DFT results

Q: What does transition-state theory on ωB97M(2)//PBE0-D3(BJ) give for the gas-phase reaction Sn(hmds)2 + NH3 → Sn(NH2)(hmds) + SiMe3(NHSiMe3) (hmds: bis(trimethylsilyl)amido) (remark: not checked against measurements; the barrier from the reactants' complex may be much higher)?
A: The log10 of the pseudo-first-order rate coefficient (s⁻¹) at 200 °C under 100 Pa of the co-reactant is 0.2, the log10 of the pseudo-first-order rate coefficient (s⁻¹) at 300 °C under 100 Pa of the co-reactant is 0.5 and the log10 of the pseudo-first-order rate coefficient (s⁻¹) at 400 °C under 100 Pa of the co-reactant is 0.7.

Q: What does transition-state theory on r²SCAN-D4//PBE0-D3(BJ) give for the gas-phase reaction Cu(dmap)2 + NH3 → Cu(NH2)(dmap) + Hdmap (dmap: 1-dimethylamino-2-propoxo) (remark: not checked against measurements; the saddle lies below the separated products; the barrier from the reactants' complex may be much higher)?
A: The log10 of the pseudo-first-order rate coefficient (s⁻¹) at 200 °C under 100 Pa of the co-reactant is -2.6, the log10 of the pseudo-first-order rate coefficient (s⁻¹) at 300 °C under 100 Pa of the co-reactant is -1.8 and the log10 of the pseudo-first-order rate coefficient (s⁻¹) at 400 °C under 100 Pa of the co-reactant is -1.2.